Computed values

Q: What does r²SCAN+rVV10 with HSE06 band edges give for a germanium telluride (111) [Fm-3m]/silver gallium telluride (101) [I-42d] stack?
A: The hole barrier from GeTe into AgGaTe2 is 0.474 eV and the electron barrier from AgGaTe2 into GeTe is -0.303 eV.

Task: estimate the r²SCAN result for the (110) surface of cubic Hf3MgN (space group Pm-3m).
Answer: γ_surf 2.0 J m-2

Task: estimate the r²SCAN+rVV10 with HSE06 band edges result for a vertical platinum diselenide/MoSSe heterostructure of monolayers (remark: this method failed a lab check: barrier for holes).
Answer: hole barrier from MoSSe into PtSe2 0.209 eV

Q: What does r²SCAN+rVV10 with HSE06 band edges give for an indium monoselenide (0001) [P6_3/mmc]/Ca5P3O12F(11-20) [P6_3/m] stack?
A: The hole barrier from InSe into Ca5P3O12F is 1.62 eV and the electron barrier from Ca5P3O12F into InSe is -4.80 eV.